{"compound": "Cu3BiO4", "space_group": "Pm-3n", "method": "PBEsol", "density of states within about 0.4 eV of the Fermi level [states/eV per atom]": 0.410}
{"compound": "tetragonal AuY2Zn7", "space_group": "P-4m2, tetragonal", "method": "r2SCAN", "density of states within about 0.4 eV of the Fermi level [states/eV per atom]": 0.496}
{"compound": "rhombohedral C5NbTa2Ti2", "space_group": "R-3m, rhombohedral", "system": "Hf substituting for Ti (HfTi), 1 out of 8", "method": "r2SCAN", "density of states within about 0.4 eV of the Fermi level [states/eV per atom]": 0.280}
{"compound": "trigonal Al2Co2Ge", "space_group": "P-3m1, trigonal", "system": "neutral Ge-site vacancy (VGe), 30-atom supercell", "method": "PBEsol", "density of states within about 0.4 eV of the Fermi level [states/eV per atom]": 0.711, "spin polarisation near the Fermi level [%]": -11.11, "net spin moment of the cell [μB]": 2.501, "largest spin moment on one atom [μB]": 0.376}
{"compound": "monoclinic C3N2Ti8", "space_group": "C2/m, monoclinic", "system": "neutral Ti-site vacancy (VTi) (next to 2 C and 1 N), 26-atom supercell", "method": "r2SCAN", "density of states within about 0.4 eV of the Fermi level [states/eV per atom]": 0.486}
{"compound": "La2AgCu3Al4", "space_group": "P-4m2", "system": "neutral Cu-on-Al antisite (site 3 of 3), 30-atom cell", "method": "WC", "density of states within about 0.4 eV of the Fermi level [states/eV per atom]": 0.647}
{"compound": "hexagonal Sc5Si3", "space_group": "P63/mcm, hexagonal", "system": "Bi substituting for Sc (BiSc) (8-fold site), 3.33% Bi substitution", "method": "r2SCAN", "density of states within about 0.4 eV of the Fermi level [states/eV per atom]": 0.612}
{"compound": "monoclinic Fe2PtRe", "space_group": "C2/m, monoclinic", "method": "BLYP", "remark": "not the ground state", "density of states within about 0.4 eV of the Fermi level [states/eV per atom]": 1.150, "spin polarisation near the Fermi level [%]": 4.25, "largest spin moment on one atom [μB]": 0.942}
{"compound": "rhombohedral Ag3S8Ti3", "space_group": "R-3m, rhombohedral", "system": "neutral S-site vacancy (VS) (next to 2 Ag and 2 Ti), 28-atom supercell", "method": "r2SCAN", "density of states within about 0.4 eV of the Fermi level [states/eV per atom]": 0.375}
{"compound": "GeSi3C3Sn", "space_group": "P3m1", "system": "P substituting for Si (site 2 of 6), 5.56% P", "method": "HSEsol", "density of states within about 0.4 eV of the Fermi level [states/eV per atom]": 0.086}
{"compound": "CuIn", "space_group": "P63/mmc", "system": "neutral B interstitial, 24-atom cell", "method": "EV93", "remark": "doubtful", "density of states within about 0.4 eV of the Fermi level [states/eV per atom]": 0.337}
{"compound": "tetragonal Fe3PdTi4", "space_group": "P4/mmm, tetragonal", "method": "r2SCAN", "remark": "doubtful", "density of states within about 0.4 eV of the Fermi level [states/eV per atom]": 0.726, "spin polarisation near the Fermi level [%]": -6.49, "largest spin moment on one atom [μB]": 1.990}
{"compound": "SrRhZnIn", "space_group": "R3m", "method": "r2SCAN", "density of states within about 0.4 eV of the Fermi level [states/eV per atom]": 0.511}
{"compound": "triclinic SiTa3", "space_group": "P1, triclinic", "system": "Nb substituting for Ta (NbTa) (4-fold site), 1 out of 24", "method": "r2SCAN+D3(BJ)-ATM", "density of states within about 0.4 eV of the Fermi level [states/eV per atom]": 0.610}
{"compound": "tetragonal Cu2La2Mg", "space_group": "P4/mbm, tetragonal", "system": "neutral Cu-site vacancy (VCu), 30-atom supercell", "method": "r2SCAN", "density of states within about 0.4 eV of the Fermi level [states/eV per atom]": 0.859}
{"compound": "orthorhombic N2Ti3Zr", "space_group": "Amm2, orthorhombic", "system": "neutral Ti on the Zr site (TiZr), 24-atom supercell", "method": "BEEF-vdW", "density of states within about 0.4 eV of the Fermi level [states/eV per atom]": 0.560}